Relaxed structures from a DFT study of interstitial Li at the As core of the 30° Shockley partial in GaAs (F-43m)

They can include metastable forms and reference structures, such as a clean host or a free molecule. Learned potentials proposed many of the starting structures, and made any amorphous part.

The defect in the dipole's cell (As288Ga288Li, charge +1), relaxed in r2SCAN:
577
Lattice="21.4436 -19.6645 0.9696 20.3312 19.6645 -0.8532 0 0 16.0337" pbc="T T T"
As 12.497 9.437 -0.366
Ga 28.724 10.22 -0.286
As 17.205 6.13 -0.193
As 24.154 6.12 -0.152
Ga 19.53 6.945 -0.152
Ga 26.46 6.934 -0.205
As 19.493 9.396 -0.164
As 26.428 9.385 -0.209
Ga 14.842 10.229 -0.239
Ga 21.812 10.208 -0.158
As 14.859 12.684 -0.206
Ga 24.117 13.475 -0.15
Ga 17.274 3.678 -0.118
Ga 24.221 3.668 -0.098
As 21.808 12.661 -0.122
Ga 17.193 13.493 -0.132
As 24.137 15.929 -0.075
Ga 22.028 0.398 0.045
As 17.253 15.946 -0.046
Ga 19.584 16.779 -0.019
As 12.976 -0.464 0.133
Ga 15.224 0.403 0.052
Ga 26.859 -2.856 0.236
Ga 12.989 -2.93 0.288
As 31.643 -3.583 0.394
Ga 10.73 -6.312 0.471
Ga 31.621 -6.061 0.493
As 10.757 -3.901 0.477
As 8.392 -7.01 0.596
Ga 6.099 -2.908 0.72
Ga 34 -2.805 0.861
As 6.139 -0.431 0.86
Ga 3.9 0.44 0.967
As 41.226 -0.423 1.1
Ga 38.935 0.412 1.161
As 4.215 2.884 1.206
As 34.163 -0.365 1.279
Ga 6.57 3.688 1.271
As 6.619 6.145 1.368
Ga 34.489 3.746 1.506
As 34.526 6.188 1.536
Li 11.374 5.275 1.614
Ga 8.94 6.96 1.552
Ga 11.326 10.267 1.618
As 11.415 2.76 1.675
As 32.19 2.993 1.675
As 13.728 6.144 1.721
Ga 29.91 6.992 1.672
As 29.892 9.432 1.694
As 9.576 -0.628 1.763
Ga 13.784 3.638 1.802
Ga 27.681 3.676 1.85
As 27.623 6.132 1.79
Ga 16.085 6.968 1.807
As 16.005 9.415 1.785
As 22.965 9.388 1.843
Ga 18.338 10.22 1.839
Ga 25.275 10.199 1.804
As 25.264 12.651 1.835
As 18.439 2.854 1.91
As 25.383 2.854 1.91
Ga 20.754 3.67 1.92
As 20.685 6.123 1.861
Ga 22.999 6.936 1.853
As 18.343 12.673 1.875
Ga 20.665 13.488 1.893
As 23.219 -0.421 2.047
As 30.042 -0.408 1.955
Ga 25.52 0.402 2.009
As 20.71 15.943 1.977
Ga 23.026 16.772 1.959
As 16.282 -0.42 2.114
Ga 11.778 0.325 2.088
Ga 18.581 0.404 2.07
As 18.73 -16.789 2.209
Ga 21.04 -15.957 2.177
As 21.043 -3.686 2.19
Ga 16.411 -2.875 2.218
Ga 23.355 -2.871 2.192
As 21.103 -13.502 2.252
Ga 16.496 -12.671 2.313
Ga 23.42 -12.681 2.263
As 16.501 -10.221 2.336
As 23.445 -10.226 2.29
Ga 18.808 -9.406 2.292
Ga 25.766 -9.408 2.332
As 18.788 -6.954 2.275
As 25.764 -6.954 2.306
Ga 21.098 -6.138 2.258
As 14.118 -3.709 2.309
As 28.05 -3.676 2.284
Ga 30.372 -2.819 2.32
Ga 14.156 -6.165 2.353
Ga 28.088 -6.13 2.378
Ga 9.556 -3.021 2.409
Ga 32.17 0.654 2.377
As 30.445 -10.241 2.483
Ga 11.877 -9.446 2.467
As 11.862 -7.002 2.497
As 32.793 -6.927 2.535
Ga 7.235 -6.206 2.615
As 7.25 -3.76 2.671
Ga 35.138 -6.144 2.757
As 35.191 -3.689 2.843
Ga 7.485 0.404 2.751
Ga 37.548 -2.888 2.937
As 2.833 -0.426 2.976
Ga 0.548 0.42 3.037
As 37.791 -0.436 3.147
Ga 35.508 0.367 3.244
As 7.781 2.821 3.265
As 35.617 2.855 3.46
Ga 10.148 3.539 3.646
As 10.137 6.077 3.636
Ga 33.379 6.986 3.561
Ga 31.085 3.845 3.69
As 31.051 6.259 3.68
Ga 12.512 6.962 3.735
As 12.496 9.423 3.65
Ga 28.738 10.219 3.719
As 28.842 2.859 3.842
As 17.201 6.123 3.836
Ga 26.468 6.945 3.8
As 19.495 9.395 3.845
As 26.434 9.397 3.798
Ga 14.836 10.23 3.783
As 14.849 12.688 3.807
As 14.938 2.847 3.858
As 21.92 2.852 3.934
Ga 17.268 3.668 3.895
Ga 24.223 3.669 3.909
As 24.162 6.123 3.854
Ga 19.527 6.942 3.86
Ga 21.814 10.21 3.851
As 21.819 12.666 3.885
Ga 17.184 13.492 3.883
Ga 24.133 13.484 3.857
As 24.18 15.944 3.931
Ga 22.064 0.401 4.042
Ga 28.913 0.38 3.98
As 17.235 15.946 3.975
Ga 19.563 16.776 3.995
As 19.769 -0.419 4.064
As 26.627 -0.422 4.057
Ga 15.069 0.398 4.091
As 22.183 -16.782 4.175
Ga 17.577 -15.964 4.231
Ga 24.508 -15.951 4.188
As 17.578 -3.692 4.219
As 24.529 -3.691 4.22
Ga 19.88 -2.871 4.186
As 12.744 -0.445 4.217
As 17.638 -13.506 4.3
As 24.578 -13.496 4.271
Ga 19.946 -12.683 4.265
Ga 26.903 -12.675 4.335
As 19.962 -10.227 4.293
Ga 22.277 -9.409 4.291
As 15.327 -6.967 4.342
As 22.263 -6.955 4.271
Ga 17.63 -6.145 4.281
Ga 24.582 -6.143 4.295
Ga 12.943 -2.9 4.305
Ga 26.847 -2.865 4.253
As 13.049 -10.243 4.439
As 26.944 -10.218 4.351
Ga 15.348 -9.415 4.352
As 29.296 -6.927 4.409
As 31.659 -3.581 4.399
Ga 29.273 -9.396 4.461
Ga 10.672 -6.149 4.488
Ga 31.627 -6.06 4.501
As 10.637 -3.667 4.502
As 8.384 -6.996 4.605
Ga 6.168 -2.909 4.724
As 6.413 -0.443 4.822
Ga 34.041 -2.843 4.854
Ga 4.087 0.414 4.94
Ga 32.256 0.649 4.861
As 41.153 -0.425 5.129
Ga 38.865 0.415 5.203
As 4.244 2.872 5.205
As 34.38 -0.431 5.275
Ga 6.587 3.675 5.27
As 6.633 6.138 5.368
Ga 34.511 3.751 5.485
As 34.534 6.191 5.545
As 32.228 2.973 5.638
Ga 8.95 6.957 5.611
Ga 11.329 10.268 5.632
As 11.388 2.778 5.727
As 13.686 6.112 5.746
Ga 29.904 7.002 5.71
As 29.89 9.439 5.715
Ga 13.726 3.648 5.82
Ga 27.672 3.681 5.828
As 27.618 6.136 5.799
Ga 16.02 6.945 5.82
As 16.002 9.4 5.793
Ga 18.333 10.212 5.847
Ga 25.273 10.194 5.814
As 30.243 -0.351 5.948
As 18.443 2.855 5.919
As 25.376 2.854 5.919
Ga 20.756 3.67 5.927
As 20.687 6.122 5.87
Ga 23 6.934 5.858
As 22.963 9.386 5.851
As 25.258 12.644 5.85
As 18.345 12.666 5.879
Ga 20.666 13.487 5.897
Ga 18.599 0.405 6.042
Ga 25.483 0.401 6.047
As 20.717 15.942 5.975
Ga 23.033 16.779 5.952
As 16.307 -0.425 6.065
As 23.193 -0.424 6.075
As 18.715 -16.787 6.222
Ga 21.029 -15.955 6.189
As 21.039 -3.687 6.205
Ga 16.413 -2.879 6.212
Ga 23.35 -2.873 6.204
As 21.098 -13.5 6.262
Ga 16.502 -12.668 6.319
Ga 23.414 -12.673 6.273
As 16.503 -10.219 6.349
As 23.446 -10.219 6.298
Ga 18.809 -9.405 6.303
Ga 25.769 -9.401 6.345
As 18.786 -6.953 6.289
As 25.772 -6.945 6.314
Ga 14.161 -6.169 6.348
Ga 21.096 -6.139 6.27
As 14.121 -3.715 6.29
As 28.074 -3.656 6.288
Ga 30.4 -2.782 6.319
Ga 11.619 0.371 6.283
Ga 11.877 -9.449 6.442
As 11.865 -7.007 6.438
Ga 28.099 -6.116 6.385
As 30.449 -10.244 6.49
As 32.789 -6.926 6.547
Ga 7.229 -6.219 6.635
Ga 9.523 -3.017 6.627
As 7.225 -3.778 6.717
Ga 35.132 -6.142 6.779
As 35.176 -3.686 6.879
As 2.87 -0.418 6.915
Ga 7.348 0.43 6.949
Ga 37.527 -2.876 6.959
Ga 0.579 0.42 6.992
As 37.707 -0.418 7.202
As 9.511 -0.622 7.259
Ga 35.411 0.444 7.335
As 7.753 2.851 7.292
As 35.6 2.901 7.481
Ga 10.137 3.601 7.636
As 10.157 6.082 7.612
Ga 33.372 6.991 7.568
Ga 31.086 3.726 7.675
As 31.07 6.178 7.678
Ga 12.489 6.945 7.712
As 12.496 9.414 7.657
Ga 28.724 10.22 7.731
As 28.814 2.883 7.84
As 17.201 6.134 7.835
Ga 26.46 6.934 7.812
As 26.428 9.385 7.808
Ga 14.833 10.223 7.786
As 14.857 12.68 7.812
Ga 29 0.44 7.912
As 21.915 2.85 7.946
As 14.949 2.852 7.854
Ga 17.265 3.683 7.899
Ga 24.221 3.668 7.919
As 24.154 6.12 7.865
Ga 19.524 6.944 7.867
As 19.493 9.396 7.854
Ga 21.81 10.207 7.86
As 21.807 12.661 7.895
Ga 17.191 13.491 7.886
Ga 24.117 13.475 7.867
As 24.137 15.93 7.942
As 26.699 -0.409 8.033
As 17.253 15.945 7.971
Ga 19.583 16.778 7.998
As 19.725 -0.417 8.083
Ga 15.215 0.41 8.071
Ga 22.027 0.398 8.062
As 22.19 -16.784 8.173
Ga 17.578 -15.959 8.248
Ga 24.515 -15.954 8.185
As 17.562 -3.688 8.23
As 24.54 -3.683 8.226
Ga 19.866 -2.869 8.196
As 12.971 -0.461 8.163
As 17.637 -13.502 8.311
As 24.581 -13.499 8.27
Ga 19.945 -12.681 8.276
Ga 26.909 -12.688 8.338
As 19.966 -10.226 8.302
Ga 22.28 -9.406 8.3
As 22.269 -6.953 8.279
Ga 17.618 -6.142 8.291
Ga 24.588 -6.136 8.302
Ga 12.987 -2.925 8.307
Ga 26.859 -2.856 8.253
As 13.028 -10.223 8.447
As 26.946 -10.226 8.357
Ga 15.336 -9.415 8.362
As 15.312 -6.963 8.354
As 29.292 -6.93 8.418
As 31.643 -3.582 8.411
Ga 29.275 -9.4 8.469
Ga 10.73 -6.311 8.488
Ga 31.621 -6.06 8.512
As 10.757 -3.901 8.495
As 8.392 -7.011 8.614
Ga 6.099 -2.906 8.737
Ga 34 -2.805 8.878
As 6.137 -0.429 8.877
Ga 3.899 0.441 8.984
As 41.224 -0.424 9.116
Ga 38.935 0.412 9.177
As 4.215 2.885 9.222
As 34.163 -0.364 9.296
Ga 6.572 3.689 9.284
As 6.631 6.147 9.386
Ga 34.489 3.746 9.523
As 34.526 6.188 9.553
Ga 8.971 6.94 9.571
Ga 11.325 10.265 9.631
As 11.426 2.808 9.697
As 32.19 2.993 9.692
As 13.692 6.133 9.735
Ga 29.91 6.992 9.689
As 29.892 9.432 9.711
As 9.581 -0.626 9.784
Ga 13.741 3.677 9.813
As 27.623 6.132 9.807
Ga 16.022 6.952 9.821
As 16.004 9.406 9.801
Ga 25.274 10.199 9.821
As 18.434 2.856 9.927
As 25.383 2.854 9.927
Ga 20.748 3.671 9.937
Ga 27.681 3.676 9.867
As 20.684 6.123 9.878
Ga 22.998 6.935 9.869
As 22.964 9.388 9.859
Ga 18.332 10.217 9.855
As 18.342 12.671 9.892
As 25.264 12.65 9.852
Ga 20.663 13.488 9.91
As 30.042 -0.407 9.971
Ga 25.52 0.402 10.026
As 20.71 15.943 9.994
Ga 23.025 16.772 9.975
As 16.278 -0.417 10.131
As 23.219 -0.421 10.065
Ga 11.763 0.391 10.093
Ga 18.577 0.407 10.086
As 18.729 -16.789 10.226
Ga 21.038 -15.957 10.193
As 21.043 -3.686 10.208
Ga 16.409 -2.872 10.235
Ga 23.355 -2.871 10.209
As 21.102 -13.502 10.269
Ga 16.496 -12.671 10.33
Ga 23.418 -12.681 10.279
As 23.445 -10.226 10.306
Ga 18.808 -9.406 10.309
Ga 25.766 -9.409 10.348
As 18.788 -6.954 10.292
As 25.764 -6.954 10.323
Ga 21.099 -6.138 10.275
As 14.117 -3.708 10.325
As 28.05 -3.675 10.301
Ga 30.371 -2.818 10.337
As 16.501 -10.221 10.353
Ga 14.156 -6.164 10.37
Ga 28.087 -6.129 10.393
Ga 9.555 -3.016 10.426
Ga 32.17 0.654 10.394
As 30.446 -10.251 10.499
Ga 11.876 -9.445 10.484
As 11.862 -7.002 10.514
As 32.793 -6.928 10.551
Ga 7.234 -6.206 10.632
As 7.25 -3.76 10.687
Ga 35.136 -6.144 10.774
Ga 7.492 0.409 10.762
As 35.191 -3.689 10.859
Ga 37.548 -2.888 10.954
As 2.831 -0.426 10.992
Ga 0.547 0.42 11.053
As 37.791 -0.436 11.164
Ga 35.508 0.367 11.261
As 7.791 2.826 11.273
As 35.617 2.855 11.478
Ga 10.16 3.585 11.615
As 10.167 6.072 11.601
Ga 33.379 6.986 11.578
Ga 31.085 3.845 11.707
As 31.05 6.259 11.697
Ga 12.492 6.945 11.704
As 12.496 9.414 11.661
Ga 28.738 10.219 11.736
As 17.197 6.126 11.838
Ga 26.468 6.945 11.817
As 26.433 9.396 11.815
Ga 14.831 10.229 11.79
As 14.849 12.688 11.822
As 14.927 2.853 11.86
As 21.919 2.852 11.95
As 28.842 2.86 11.859
Ga 17.256 3.672 11.91
Ga 24.222 3.669 11.925
As 24.162 6.123 11.871
Ga 19.52 6.941 11.874
As 19.494 9.395 11.86
Ga 21.813 10.21 11.867
As 21.819 12.667 11.901
Ga 17.183 13.492 11.898
Ga 24.132 13.484 11.874
As 24.181 15.944 11.947
Ga 28.913 0.38 11.997
As 17.235 15.946 11.991
Ga 19.563 16.776 12.012
As 19.767 -0.419 12.08
As 26.627 -0.422 12.074
Ga 15.058 0.407 12.104
Ga 22.063 0.402 12.059
As 22.181 -16.783 12.191
Ga 17.577 -15.964 12.249
Ga 24.505 -15.951 12.2
As 17.578 -3.692 12.234
As 24.53 -3.691 12.237
Ga 19.879 -2.871 12.202
As 12.734 -0.441 12.214
As 17.638 -13.506 12.317
As 24.577 -13.497 12.286
Ga 19.945 -12.683 12.282
Ga 26.903 -12.678 12.343
As 19.962 -10.227 12.31
Ga 22.276 -9.409 12.307
As 22.263 -6.955 12.288
Ga 17.63 -6.145 12.297
Ga 24.582 -6.142 12.311
Ga 12.94 -2.892 12.317
Ga 26.847 -2.864 12.27
As 26.945 -10.219 12.367
Ga 15.348 -9.415 12.369
As 15.328 -6.967 12.359
As 29.295 -6.925 12.423
As 31.659 -3.579 12.415
As 13.049 -10.243 12.456
Ga 29.274 -9.395 12.469
Ga 10.671 -6.148 12.505
Ga 31.626 -6.058 12.514
As 10.637 -3.667 12.517
As 8.384 -6.996 12.621
Ga 6.168 -2.908 12.738
As 6.413 -0.442 12.831
Ga 34.041 -2.842 12.87
Ga 32.256 0.649 12.877
Ga 4.087 0.414 12.954
As 41.153 -0.424 13.147
Ga 38.865 0.415 13.22
As 4.241 2.872 13.218
As 34.381 -0.431 13.292
Ga 6.583 3.676 13.264
As 6.63 6.138 13.38
Ga 34.511 3.751 13.502
Ga 8.951 6.963 13.516
As 34.534 6.191 13.562
Ga 11.328 10.273 13.629
As 11.388 2.778 13.714
As 32.228 2.973 13.655
As 13.69 6.114 13.729
Ga 29.904 7.002 13.727
As 29.89 9.439 13.732
Ga 13.724 3.65 13.827
Ga 27.672 3.681 13.845
As 27.618 6.136 13.816
Ga 16.023 6.946 13.822
As 16.003 9.401 13.804
Ga 25.273 10.195 13.831
As 18.442 2.856 13.93
As 25.376 2.854 13.936
Ga 20.755 3.67 13.943
As 20.686 6.122 13.883
Ga 23 6.934 13.874
As 22.963 9.386 13.867
Ga 18.334 10.213 13.861
As 25.258 12.645 13.866
As 18.346 12.667 13.895
Ga 20.667 13.487 13.913
As 30.243 -0.35 13.965
As 20.718 15.943 13.991
Ga 23.034 16.779 13.968
As 16.305 -0.425 14.074
As 23.192 -0.423 14.092
Ga 18.597 0.405 14.057
Ga 25.483 0.401 14.064
As 18.715 -16.787 14.239
Ga 21.029 -15.955 14.206
As 21.039 -3.687 14.222
Ga 16.412 -2.879 14.227
Ga 23.35 -2.873 14.221
As 21.098 -13.5 14.279
Ga 16.502 -12.668 14.336
Ga 23.414 -12.674 14.288
As 23.446 -10.219 14.315
Ga 18.809 -9.405 14.32
As 18.786 -6.953 14.306
As 25.772 -6.944 14.331
Ga 21.096 -6.139 14.287
As 14.12 -3.714 14.301
As 28.074 -3.656 14.305
Ga 30.4 -2.782 14.335
Ga 11.622 0.373 14.284
As 16.503 -10.218 14.366
Ga 25.769 -9.401 14.357
Ga 14.161 -6.168 14.364
Ga 28.099 -6.115 14.399
As 30.447 -10.238 14.503
Ga 11.877 -9.449 14.459
As 11.865 -7.007 14.454
As 32.789 -6.922 14.56
Ga 9.523 -3.017 14.641
Ga 7.229 -6.218 14.651
As 7.224 -3.776 14.732
Ga 35.132 -6.141 14.792
As 35.176 -3.685 14.895
As 2.872 -0.418 14.932
Ga 37.528 -2.876 14.975
Ga 0.581 0.421 15.009
Ga 7.347 0.42 14.96
As 37.707 -0.417 15.22
As 9.516 -0.619 15.272
As 7.73 2.847 15.301
Ga 35.412 0.444 15.352
As 35.6 2.901 15.498
Ga 10.104 3.579 15.593
As 10.141 6.103 15.588
Ga 33.372 6.991 15.585
Ga 31.086 3.726 15.692
As 31.07 6.178 15.695
Ga 12.522 6.983 15.675
Ga 29 0.44 15.929
As 14.958 2.846 15.856
As 28.814 2.883 15.856
As 26.699 -0.41 16.05
As 21.915 2.85 15.961
As 19.725 -0.418 16.098
As 22.191 -16.783 16.19
Ga 24.517 -15.954 16.2
As 17.561 -3.688 16.245
As 24.54 -3.683 16.243
Ga 19.866 -2.87 16.212
Ga 17.578 -15.959 16.265
As 17.637 -13.502 16.328
As 24.58 -13.499 16.286
Ga 19.946 -12.681 16.293
Ga 26.907 -12.685 16.348
As 19.966 -10.226 16.319
Ga 22.28 -9.406 16.317
As 22.269 -6.953 16.296
Ga 17.618 -6.142 16.308
Ga 24.588 -6.137 16.318
As 26.944 -10.225 16.373
Ga 15.336 -9.415 16.378
As 15.312 -6.962 16.37
As 29.291 -6.929 16.434
As 13.028 -10.223 16.464
Ga 29.271 -9.399 16.481
